First-principles data

crystal; symmetry; system; method; remark; result
Ni(CH3N(CH3)CH2C(CH3)O)(dmap) adsorbed on Ni-terminated δ-Ni2Si(100) (axes b < a < c); -; dmap: 1-dimethylamino-2-propoxide; optB88-vdW//rev-vdW-DF2; the same calculation in rev-vdW-DF2 missed its lab check; formation energy with Ni(s), CH4(g), H2O(g), NH3(g) and H2(g) as reference species 6.53 eV
Mo((CH3)3CN) adsorbed on Si-terminated hexagonal MoSi2(10-11); -; -; rev-vdW-DF2; this method missed its lab check; ΔE_form (ref. Mo(s), CH4(g), NH3(g), H2(g)) 2.25 eV
CH3C(CH2)NC adsorbate on the Ni/Si-terminated NiSi(111) facet; -; -; RPBE//rev-vdW-DF2; "the same calculation in rev-vdW-DF2 missed its lab check; the surface itself rearranges"; formation energy relative to CH4(g), NH3(g) and H2(g) 5.73 eV
CCHCHCC(C)O adsorbed on Ir(211); -; -; rev-vdW-DF2; this method missed its lab check; formation energy relative to CH4(g), H2O(g) and H2(g) 6.61 eV
interstitial oxygen in amorphous InGaZnO4; -; at a site where it rests at charge 0 as a peroxide ion, with O bonded to In at 2.12 Å, In at 2.16 Å, and O bonded to In at 2.11 Å, Fermi level at the conduction band minimum, against ½O2; HISS; "a learned potential made the glass; not checked against measurements, and a related check on crystals missed; a single hole may be bound too weakly; one site in one model"; formation energy of the defect in the -1 charge state -0.36 eV
interstitial O in amorphous In-Ga-Zn oxide (In:Ga:Zn = 2:1:3); -; at a site where it rests at charge 0 as a peroxide ion, with O bonded to Zn at 2.14 Å, In at 2.27 Å, In at 2.34 Å, and O bonded to Zn at 2.06 Å, Zn at 2.07 Å, Ga at 2.23 Å, Fermi level at the conduction band minimum, against ½O2; HISS; "a learned potential made the glass; not checked against measurements, and a related check on crystals missed; one site in one model; includes a lasting rearrangement of the glass"; formation energy of the defect in the -2 charge state -1.38 eV
MoO2(C2H4)I on the (110) surface of molybdenum; -; -; optB88-vdW//rev-vdW-DF2; the same calculation in rev-vdW-DF2 missed its lab check; formation energy with Mo(s), CH4(g), HI(g), H2O(g) and H2(g) as reference species -3.69 eV
Cl on O's site in amorphous In-Zn oxide (In:Zn = 2:1); -; at an O site originally bonded to Zn at 2.07 Å, Zn at 2.10 Å, In at 2.17 Å, In at 2.32 Å, Fermi level at the conduction band minimum, against ½Cl2 and ½O2; DD-PBE0; "a learned potential made the glass; not checked against measurements; one site in one model"; formation energy of the defect in the +1 charge state 0.74 eV
F on O's site in amorphous In-Ga-Zn oxide (In:Ga:Zn = 2:3:1); -; at an O site originally bonded to Ga at 1.85 Å, Ga at 2.02 Å, In at 2.09 Å, Fermi level at the conduction band minimum, against ½F2 and ½O2; HSE06 (relaxed in HSE06); "a learned potential made the glass; not checked against measurements; one site in one model"; "formation energy of the defect in the +1 charge state -1.53 eV; formation energy of the defect in the -1 charge state 0.92 eV"
CH3N(CH2)CH2CN(CH3)CH3 on the (111) surface of nickel; -; -; optB88-vdW//rev-vdW-DF2; the same calculation in rev-vdW-DF2 missed its lab check; formation energy relative to CH4(g), NH3(g) and H2(g) 5.12 eV
H_i near the interfaces of Hf0.5Zr0.5O2 with a SiO2 interlayer on Si(001); -; 1.0 Å into the Si from interface 1, the upper (001) face of Si against SiO2, bonded to 2 Si at charge +1, bonded to 1 Si at charge -1, Fermi level at the VBM of Si, against H2 molecules; hybrid DFT (HSE06); "one site in one model; not converged with the cell's size; its depth differs with its charge; not checked against measurements"; formation energy, charge state -1 2.00 eV
self-trapped holes (a peroxide at charge +2) in amorphous In-Ga-Zn oxide (In:Ga:Zn = 1:2:1); -; on atoms within a few Å of an O site at the top of the valence band, originally bonded to Ga at 1.88 Å, Zn at 1.95 Å, Zn at 2.00 Å, Zn at 2.08 Å, Fermi level at the conduction band minimum, against the perfect film; hybrid DFT (HSE06); "a learned potential made the glass; not checked against measurements, and a related check on crystals missed; a single hole may be bound too weakly; one site in one model; includes a lasting rearrangement of the glass; a lower form of another sort isn't counted"; formation energy of the defect in the +1 charge state 2.45 eV
adsorbed Ta(CH3)3Cl species on the N-terminated (10-11) facet of ε-phase TaN; -; -; RPBE//rev-vdW-DF2; "the same calculation in rev-vdW-DF2 missed its lab check; some starts fell apart, so it may be short-lived"; ΔE_form (ref. Ta(s), CH4(g), HCl(g), H2(g)) 0.11 eV
WSi2; I4/mmm; neutral Si vacancy; RPBE on r2SCAN geometries; "not checked against measurements; may not be converged with the cell's size"; defect formation energy with the Si chemical potential set to bulk Si 1.80 eV
atomic O adsorbed on Ru(0001) precovered with 1.9 acac per nm²; -; 1.59 nm² cell, acac: acetylacetonate; optB88-vdW//rev-vdW-DF2; the same calculation in rev-vdW-DF2 missed its lab check on clean surfaces; E_form using H2O gas and H2 gas as references -0.49 eV
Al(acac)(CH3) adspecies on the (110) surface of Al/Rh-terminated RhAl; -; acac: acetylacetonate; r2SCAN+rVV10//rev-vdW-DF2; the same calculation in rev-vdW-DF2 missed its lab check; ΔE_form (ref. Al(s), CH4(g), H2O(g), H2(g)) 2.60 eV
CH2NC(CH3)NC on the (0001) surface of cobalt; -; -; r2SCAN+rVV10//rev-vdW-DF2; the same calculation in rev-vdW-DF2 missed its lab check; formation energy relative to CH4(g), NH3(g) and H2(g) 5.64 eV
CH2N adsorbed on the Mo/N-terminated (001) surface of β-Mo2N; -; -; optB88-vdW//rev-vdW-DF2; the same calculation in rev-vdW-DF2 missed its lab check; formation energy relative to CH4(g), NH3(g) and H2(g) 0.30 eV
O interstitial in amorphous In-Ga-Zn-O (In:Ga:Zn = 3:2:1); -; at a site where it rests at charge 0 as a peroxide ion, with O bonded to Zn at 2.10 Å, In at 2.13 Å, In at 2.37 Å, and O bonded to Ga at 2.08 Å, In at 2.27 Å, In at 2.58 Å, Fermi level at the conduction band minimum, against ½O2; HISS; "a learned potential made the glass; not checked against measurements, and a related check on crystals missed; a single hole may be bound too weakly; one site in one model"; formation energy of the defect in the -1 charge state 0.45 eV
atomic Rh adsorbed on Rh(111) precovered with 6.0 N per nm²; -; 1.01 nm² cell; rev-vdW-DF2; "this method missed its lab check on clean surfaces; the layer has a lower arrangement that the search missed"; "formation energy referenced to solid Rh 1.07 eV; change in E_ads with respect to the pristine surface (positive = less strongly bound) -0.47 eV"
CH3CHCHC adsorbed on the Si-terminated HfSi(210) surface (b < c < a); -; -; optB88-vdW//rev-vdW-DF2; the same calculation in rev-vdW-DF2 missed its lab check; E_form using CH4 gas and H2 gas as references 3.28 eV
CF3 adsorbed on Cu(111); -; -; r2SCAN+rVV10//rev-vdW-DF2; the same calculation in rev-vdW-DF2 missed its lab check; formation energy relative to HF(g), CH4(g) and H2(g) 2.73 eV
an O vacancy in amorphous In-Ga-Zn oxide (In:Ga:Zn = 1:1:4); -; mean over sites, Fermi level at the conduction band minimum, against ½O2; hybrid DFT (HSE06); "a learned potential made the glass; not checked against measurements"; formation energy of the defect in the +2 charge state 3.50 eV
interstitial O in amorphous In-Ga-Zn oxide (In:Ga:Zn = 2:1:1); -; at a site where it rests at charge 0 as a peroxide ion, with O bonded to Ga at 2.05 Å, In at 2.49 Å, In at 2.60 Å, and O bonded to In at 2.15 Å, In at 2.21 Å, Fermi level at the conduction band minimum, against ½O2; DFT (r2SCAN); "a learned potential made the glass; not checked against measurements, and a related check on crystals missed; one site in one model; includes a lasting rearrangement of the glass"; formation energy of the defect in the 0 charge state 0.64 eV
N occupying the oxygen site in amorphous 4:1:1 In-Ga-Zn oxide; -; site: O, original bonds: In 2.12/2.15/2.17/2.20 Å, Fermi level: CBM, reference states: ½N2 and ½O2; HISS; "a learned potential made the glass; not checked against measurements, and a related check on crystals missed; a single hole may be bound too weakly; one site in one model"; formation energy of the defect in the 0 charge state 5.38 eV
adsorbed Rh(CH2CHCH2)(CH2CCH2) on the Si-terminated (011) surface of MnP-type RhSi (axis convention b < a < c); -; -; rev-vdW-DF2; this method missed its lab check; formation energy relative to Rh(s), CH4(g) and H2(g) 4.94 eV
adsorbed atomic Co on Si-terminated CoSi2(111) precovered with 8.1 × 10¹⁴ O atoms/cm²; -; A = 1.12 nm²; rev-vdW-DF2; "this method missed its lab check on clean surfaces; the surface itself rearranges; the layer rearranges into a lower form than its reference; the layer has a lower arrangement that the search missed; the search may have missed a lower arrangement of the layer; may include a further rebuilding of the surface"; "formation energy referenced to solid Co -0.73 eV; change in E_ads with respect to the pristine surface (positive = less strongly bound) -0.49 eV"
CH3C adsorbed on Hf/N-terminated HfN(100); -; -; r2SCAN+rVV10//rev-vdW-DF2; "the same calculation in rev-vdW-DF2 missed its lab check; the program warned about an electronic state"; E_form using CH4 gas and H2 gas as references 2.80 eV
oxygen vacancy (V_O) close to the interface between amorphous HfO2 and amorphous In3GaZn2O8; -; a-HfO2 side, 3.4 Å from interface 1, site with 3 Hf nearest neighbors, Fermi level at the valence band maximum of a-In3GaZn2O8, O2 molecule reference; hybrid DFT (HSE06); "one site in one model; not checked against measurements"; formation energy, charge state 0 6.02 eV
CHNH2 adsorbed on W(110); -; -; rev-vdW-DF2; this method missed its lab check; formation energy relative to CH4(g), NH3(g) and H2(g) 0.07 eV
CoH(tmeda)Cl adsorbed on Al/Co-terminated CoAl(110); -; tmeda: tetramethylethylenediamine; optB88-vdW//rev-vdW-DF2; "the same calculation in rev-vdW-DF2 missed its lab check; the program warned about an electronic state; some starts fell apart, so it may be short-lived"; formation energy with Co(s), CH4(g), NH3(g), HCl(g) and H2(g) as reference species 2.73 eV
N2_i molecule in a-In-Ga-Zn-O at an In:Ga:Zn atomic ratio of 3:1:1; -; site beside a cavity, molecular N2 when q = 0, no metal–N bond at either end, n-type limit with E_F at the CBM, vs. N2 gas; DFT (r2SCAN); "a learned potential made the glass; not checked against measurements; without dispersion; one site in one model"; formation energy of the defect in the 0 charge state 0.76 eV